DFT results

We ran hybrid DFT (HSE06) on CsSnF3 [R3c] and found that its calculated band gap is 4.82 eV. We ran r²SCAN+rVV10 on Sr3SnI8 [R-3m] and found that its volumetric mass density is 4.38 g/cc, its E_hull (compound itself excluded from the hull) is 16 meV per atom and its E_coh per atom is 3.32 eV per atom.